DFT results

With r²SCAN, we obtain for K2TiF6 (P63mc) (remark: signs depend on the cell's orientation) a piezoelectric strain constant d15 of 2.7 pC/N, a piezoelectric strain constant d31 of 0.8 pC/N and a piezoelectric strain constant d33 of 5.3 pC/N.
With r²SCAN, we obtain for magnesium tantalate (Pmn2₁) (remark: signs depend on the cell's orientation) a piezoelectric strain constant d15 of -29.5 pC/N, a piezoelectric strain constant d24 of -45.7 pC/N, a piezoelectric strain constant d31 of 0.4 pC/N, a piezoelectric strain constant d32 of -1.2 pC/N and a piezoelectric strain constant d33 of 0.8 pC/N.
With r²SCAN+U and HSE06, we obtain for MnSb3(PO4)6 (P1) (remark: signs depend on the cell's orientation) a piezoelectric strain constant d11 of -1.7 pC/N, a piezoelectric strain constant d12 of 1.4 pC/N, a piezoelectric strain constant d13 of 0.1 pC/N, a piezoelectric strain constant d14 of 2.8 pC/N, a piezoelectric strain constant d15 of 4.5 pC/N and a piezoelectric strain constant d16 of 2.8 pC/N.
With r²SCAN+rVV10 and r²SCAN, we obtain for Ba₂HoInSe₅ (Cmc2₁) (remark: signs depend on the cell's orientation) a piezoelectric strain constant d15 of 1.3 pC/N, a piezoelectric strain constant d24 of 6.0 pC/N, a piezoelectric strain constant d31 of -1.0 pC/N, a piezoelectric strain constant d32 of 5.7 pC/N and a piezoelectric strain constant d33 of -1.0 pC/N.
Calculations on Ni₂Fe₃P₆TeO₂₄ (R3) with r²SCAN+U and HSE06 (remark: signs depend on the cell's orientation) yield a piezoelectric strain constant d11 of -0.7 pC/N, a piezoelectric strain constant d14 of 0.3 pC/N, a piezoelectric strain constant d15 of 0.3 pC/N, a piezoelectric strain constant d22 of -1.4 pC/N, a piezoelectric strain constant d31 of 0.3 pC/N and a piezoelectric strain constant d33 of 1.4 pC/N.
Calculations on AlTiO3 (P1) with r²SCAN+U and HSE06 (remark: signs depend on the cell's orientation) yield a piezoelectric strain constant d21 of -0.7 pC/N, a piezoelectric strain constant d22 of -0.7 pC/N, a piezoelectric strain constant d23 of 1.0 pC/N, a piezoelectric strain constant d24 of 2.4 pC/N, a piezoelectric strain constant d25 of -1.3 pC/N and a piezoelectric strain constant d26 of -0.2 pC/N.
With r²SCAN, we obtain for monoclinic strontium aluminate (remark: signs depend on the cell's orientation) a piezoelectric strain constant d14 of 2.7 pC/N, a piezoelectric strain constant d16 of 1.0 pC/N, a piezoelectric strain constant d21 of -3.8 pC/N, a piezoelectric strain constant d22 of 8.5 pC/N, a piezoelectric strain constant d23 of 0.0 pC/N and a piezoelectric strain constant d25 of 3.2 pC/N.
With r²SCAN, we obtain for SrTiTeO₆ (P312) (remark: signs depend on the cell's orientation) a piezoelectric strain constant d14 of 1.3 pC/N and a piezoelectric strain constant d22 of 0.2 pC/N.
Calculations on Y₃MnAlS₇ (P6₃) with r²SCAN and HSE06 (remark: signs depend on the cell's orientation) yield a piezoelectric strain constant d14 of 1.0 pC/N, a piezoelectric strain constant d15 of -0.1 pC/N, a piezoelectric strain constant d31 of 2.9 pC/N and a piezoelectric strain constant d33 of -13.5 pC/N.
With r²SCAN+U and HSE06, we obtain for NiCr2TiO6 (R3) (remark: signs depend on the cell's orientation) a piezoelectric strain constant d11 of 0.6 pC/N, a piezoelectric strain constant d14 of 2.2 pC/N, a piezoelectric strain constant d15 of -5.6 pC/N, a piezoelectric strain constant d22 of -1.3 pC/N, a piezoelectric strain constant d31 of -0.5 pC/N and a piezoelectric strain constant d33 of -0.1 pC/N.
Calculations on ZnRuTaO6 (P42nm) with r²SCAN and HSE06 (remark: signs depend on the cell's orientation) yield a piezoelectric strain constant d15 of 5.8 pC/N, a piezoelectric strain constant d31 of 2.9 pC/N and a piezoelectric strain constant d33 of -3.4 pC/N.
With r²SCAN, we obtain for CuBe₂GaSe₄ (I4̄2m) (remark: signs depend on the cell's orientation) a piezoelectric strain constant d14 of -3.4 pC/N and a piezoelectric strain constant d36 of -1.9 pC/N.